DFT results

SrAg3Al2 (P6/mmm), -1.5% uniaxial strain along [0001] / HLE17 / density of states N(E) averaged over approximately EF ± 0.2 eV: 0.514 states/eV per atom
CoPtNiSi3 (Pmm2), -1.2% uniaxial strain along [100] / LDA / density of states N(E) averaged over approximately EF ± 0.2 eV: 0.549 states/eV per atom
NiCu4Al2 (R-3m) / r2SCAN / density of states N(E) averaged over approximately EF ± 0.2 eV: 0.350 states/eV per atom
FePt4Zn (P4/mmm), ε_biax = -4.5% in the (001) plane / SCAN+rVV10 / density of states N(E) averaged over approximately EF ± 0.2 eV: 0.489 states/eV per atom / spin polarization near the Fermi level: -18.69 % / maximum spin magnetic moment on a single atom: 3.182 Bohr magnetons / E_strained − E_unstrained: 74.74 meV per atom / average in-plane stress (tensile positive): -21.27 GPa
YZnGa (Imm2), under uniaxial strain of -3% in the [001] direction / r2SCAN / density of states N(E) averaged over approximately EF ± 0.2 eV: 0.564 states/eV per atom
MoCo2Ti (P4/mmm), at a pressure of 10 GPa / LDA / density of states N(E) averaged over approximately EF ± 0.2 eV: 1.141 states/eV per atom / mean magnitude of the group velocity on the Fermi surface: 3.523 10⁵ m/s
Pd3Co2In2 (C2/m), ε_biax = -3% in the (100) plane / MVS (remark: doubtful: the average over energy may be far from the value at the Fermi level itself, and can even change the other way) / density of states N(E) averaged over approximately EF ± 0.2 eV: 0.748 states/eV per atom
IrCu4Al5 (C2/m) / r2SCAN / density of states N(E) averaged over approximately EF ± 0.2 eV: 0.260 states/eV per atom / G_VRH: 78.71 GPa / VRH Young's modulus: 198.9 GPa / polycrystalline Poisson's ratio ν (Hill average): 0.264 / polycrystalline longitudinal sound velocity: 5.966 km/s / polycrystalline transverse sound velocity: 3.380 km/s
SrPtCd6 (P4/mmm), on the lattice of SrPtIn6 / AM05 / density of states N(E) averaged over approximately EF ± 0.2 eV: 0.529 states/eV per atom
TiNbMoCo (Imm2) / HSE06 (remark: doubtful: the cells may be in different spin or electronic states, so their differences needn't come from the stated change) / density of states N(E) averaged over approximately EF ± 0.2 eV: 0.702 states/eV per atom
Ti5In4 (I4/mmm) / r2SCAN / density of states N(E) averaged over approximately EF ± 0.2 eV: 0.645 states/eV per atom
Pd3In (Fm-3m), in the unit cell of Pd3Al / MS2 / density of states N(E) averaged over approximately EF ± 0.2 eV: 0.367 states/eV per atom / mean magnitude of the group velocity on the Fermi surface: 7.295 10⁵ m/s
Ta3Ru3AgAl (Pmm2) / PBEsol / density of states N(E) averaged over approximately EF ± 0.2 eV: 0.728 states/eV per atom / G_VRH: 79.47 GPa / VRH Young's modulus: 213.3 GPa / polycrystalline Poisson's ratio ν (Hill average): 0.342 / polycrystalline longitudinal sound velocity: 5.018 km/s / polycrystalline transverse sound velocity: 2.457 km/s
CrNi6Al (P4/mmm) / PBEsol+SOC / density of states N(E) averaged over approximately EF ± 0.2 eV: 0.880 states/eV per atom / maximum spin magnetic moment on a single atom: 1.315 Bohr magnetons / maximum absolute site-resolved orbital moment m_orb: 0.011 Bohr magnetons
TaCoIrNi (Pmmm) / HSE03 / density of states N(E) averaged over approximately EF ± 0.2 eV: 0.278 states/eV per atom / spin polarization near the Fermi level: 23.58 % / maximum spin magnetic moment on a single atom: 1.518 Bohr magnetons
ZrTi2Si2 (P4/mbm), -3% [001] uniaxial strain, lateral dimensions fixed / OFR2 / density of states N(E) averaged over approximately EF ± 0.2 eV: 0.758 states/eV per atom